DFT results

HgPdZr4 in P4/mmm / LDA / density of states within about 0.2 eV of the Fermi energy 0.747 states/eV per atom
Al3CuNiIr in P4mm / PBEsol / density of states within about 0.2 eV of the Fermi energy 0.233 states/eV per atom / shear modulus (VRH average) 91.68 GPa / VRH Young's modulus 235.0 GPa / elastic stiffness c11 265.5 GPa / elastic stiffness c12 140.2 GPa / elastic stiffness c13 139.1 GPa
K2Rb3CsAs2 in P3m1 / BEEF-vdW / density of states within about 0.2 eV of the Fermi energy 0.847 states/eV per atom
Rh4TiMg3 in R-3m / SCAN / density of states within about 0.2 eV of the Fermi energy 0.387 states/eV per atom
SnZn3SeTe3 in P4/mmm / SCAN / density of states within about 0.2 eV of the Fermi energy 0.213 states/eV per atom
As2Te2Se in P2_1/m / r²SCAN+D3(BJ) (remark: doubtful) / density of states within about 0.2 eV of the Fermi energy 0.247 states/eV per atom
Ga3CoY2 in Cm / LDA / density of states within about 0.2 eV of the Fermi energy 0.734 states/eV per atom
TaHfN in Pmn2_1 / rev-vdW-DF2 / density of states within about 0.2 eV of the Fermi energy 0.264 states/eV per atom
AuSbSn in F-43m / PBEsol (remark: doubtful) / density of states within about 0.2 eV of the Fermi energy 0.346 states/eV per atom
NbMo in Fd-3m, lattice parameters set to TaNb values / TM / density of states within about 0.2 eV of the Fermi energy 0.798 states/eV per atom
Co2ZrP2 in P-3m1 / PBEsol / density of states within about 0.2 eV of the Fermi energy 0.829 states/eV per atom
PdCuZnAl in F-43m / r2SCAN / density of states within about 0.2 eV of the Fermi energy 0.260 states/eV per atom / ⟨v_F⟩ 12.23 10⁵ m/s
NbSiC2 in R3m / TASK / density of states within about 0.2 eV of the Fermi energy 0.421 states/eV per atom / ⟨v_F⟩ 3.528 10⁵ m/s
CdCuLu in P6_3/mmc / r2SCAN / density of states within about 0.2 eV of the Fermi energy 0.594 states/eV per atom
GaMoB4 in Immm / LDA (VWN) / density of states within about 0.2 eV of the Fermi energy 0.385 states/eV per atom
PdTiZr in P4/mmm / r²SCAN-L / density of states within about 0.2 eV of the Fermi energy 0.744 states/eV per atom